r2SCAN+rVV10 run on hydroxylated monoclinic HfO2 (001) facet with 7.6 μ-OH groups per nm², surface Hf atom (bonded to 6 O; 1.5 Å below the adsorbate-free surface's top heavy atom) beside the adsorbed product of the step O-H* + (O)2Hf(NEtMe)2* → (O)3Hf(NEtMe)* + HNEtMe (earlier: Hf(NEtMe)4 binds at O-H and loses NEtMe as HNEtMe, then the grafted group loses NEtMe as HNEtMe to another O-H), coverage = 0.95/nm2 (remark: the product may have lower forms) finished: shortest bond length Hf-O = 1.97 Å, longest bond length Hf-O = 2.33 Å